r²SCAN+D4 predicts that InSiS3 (P-31m) (-1% biaxial strain in the (0001) plane) has an atomic volume of 21.7 Å³ per atom.